Simulation summary

1. β-silicon nitride, B_Si–C_N, N site, CN = 3 (Si), d_avg = 1.74 Å, M = 1 μB (q = -1), 0 μB (q = -2), metastable at q = -1: HSE06 (remark: the pair isn't bound at some charges; from an extrapolated curve; such barriers missed their lab check, and real ones can be far lower) classical capture barrier from the configuration-coordinate curves (hole capture at charge -2) 1.73 eV
2. beta-gallium(III) oxide, Zr_Ga–V_Ga, first Ga site 4-coordinate by O, mean 1.84 Å, second Ga site 4-coordinate by O, mean 1.84 Å, spin-only moments 2 μB (charge 0) and 1 μB (charge -1): HSE06 (remark: it has rearranged away from the named sites; one charge is never the lowest (negative U); the carrier changes its orbital on the way; from an extrapolated curve; such barriers missed their lab check, and real ones can be far lower) classical capture barrier from the configuration-coordinate curves (electron capture at charge 0) 0.18 eV
3. wurtzite GaN (P63mc), Al on Ga's site next to Zn on Ga's site, net spin 1 μB at charge 0 and 0 μB at charge -1: HSE06 (remark: such barriers missed their lab check, and real ones can be far lower) classical capture barrier from the configuration-coordinate curves (electron capture at charge 0) 1.36 eV
4. InGaZnO4 (P2/m), F on O's site next to interstitial F, with its cations ordered, on the O site with 2 Ga + 2 Zn neighbours at a mean 1.99 Å, net spin 2 μB at charge +2 and 1 μB at charge +1, in a metastable form at charge +1: DD-r2SCAN (remark: from an extrapolated curve; such barriers missed their lab check, and real ones can be far lower) classical capture barrier from the configuration-coordinate curves (electron capture at charge +2) 0.84 eV, Marcus capture barrier (electron capture at charge +2) 0.81 eV, classical capture barrier from the configuration-coordinate curves (hole capture at charge +1) 0.05 eV, Marcus capture barrier (hole capture at charge +1) 0.05 eV
5. zinc-blende CdTe (F-43m), Ge on Cd's site, net spin 0 μB at charge +2 and 1 μB at charge +1: HSE06 (remark: from an extrapolated curve; such barriers missed their lab check, and real ones can be far lower) classical capture barrier from the configuration-coordinate curves (electron capture at charge +2) 0.26 eV
6. 4H-silicon carbide, Cl_C–C_i, h configuration on the C sublattice, M(q = 0) = 1 μ_B, M(q = -1) = 0 μ_B: DD-r2SCAN (remark: it has rearranged away from the named sites; such barriers missed their lab check, and real ones can be far lower) classical capture barrier from the configuration-coordinate curves (electron capture at charge 0) 0.00 eV, Marcus capture barrier (electron capture at charge 0) 0.00 eV
7. HfO2 (hafnia) (Pca21), point defect C_O, O site, CN = 3 (Hf), d_avg = 2.10 Å, M = 1 μB (q = +1), 0 μB (q = 0), metastable at q = +1: r2SCAN (remark: such barriers missed their lab check, and real ones can be far lower) classical capture barrier from the configuration-coordinate curves (electron capture at charge +1) 0.80 eV, Marcus capture barrier (electron capture at charge +1) 0.57 eV, Marcus capture barrier (hole capture at charge 0) 0.32 eV
8. ordered Hf0.5Zr0.5O2 (Pc), Si_Hf–V_O, on the O sublattice with 2 Hf and 1 Zr neighbours, average bond length 2.11 Å, total magnetization 0 μB for q = 0 and 1 μB for q = -1, in a metastable structure at q = -1: r2SCAN (remark: it has rearranged away from the named sites; from an extrapolated curve; such barriers missed their lab check, and real ones can be far lower) classical capture barrier from the configuration-coordinate curves (electron capture at charge 0) 0.09 eV, Marcus capture barrier (electron capture at charge 0) 0.09 eV
9. Si (silicon), Al_Si–C_i, overall spin moment 1 μB when the defect charge is 0, 0 μB when it is -1, metastable arrangement when it is -1: r2SCAN (remark: from an extrapolated curve; such barriers missed their lab check, and real ones can be far lower) classical capture barrier from the configuration-coordinate curves (hole capture at charge -1) 1.56 eV